First-principles data

When L12 HfPt3 [Pm-3m] is calculated with r²SCAN, the energy relative to competing phases is -143 meV/atom and the DOS at EF is 0.05 per eV per atom.

In experiments on Mg2Ge (Fm-3m), the static permittivity is 21.7. When antifluorite Mg2Ge [Fm-3m] is calculated with HSE06, the static k value is 21.

When Cs4(N3)3Br [Im-3] is calculated with GGA-PBEsol, the theoretical band gap is 3.9 eV.

When CaPd3H [Pm-3m] (element: H) is calculated with PBEsol, harmonic, the lowest zone-centre optic phonon wavenumber calculated with PBEsol (negative when imaginary) is -65 1/cm, the PBEsol maximum zone-center phonon frequency without the nonanalytic term is 231 1/cm, the lowest phonon frequency at cell-doubling q-points (PBEsol, negative if imaginary) is 41 1/cm and the ω_max (PBEsol phonons) is 334 1/cm.

When the gallium iridium sulfide Ga3IrS3 [Cm] is calculated with r2SCAN+rVV10, the frequency of the lowest-lying optic mode at the zone centre is 112 1/cm and the ω_max(Γ) with LO–TO splitting is 391 1/cm.

We ran r²SCAN on intermetallic Ca2AuPb [P4/mmm] and found that its D_calc is 7.60 g/cm³, its energy relative to competing phases is 10 meV/atom, its cohesive energy is 3.35 eV/atom and its DOS at EF is 0.45 per eV per atom.

We ran GGA-PBEsol on Pd4CuInSi [P4/mmm] and found that its ρ(300 K) for 8 nm × 8 nm wire is 19.1 μΩ-cm.

When Lu4PbC2Sb [P63/mmc] is calculated with r2SCAN+rVV10, from the Fermi surface, the ⟨ωp⟩ is 4.49 eV.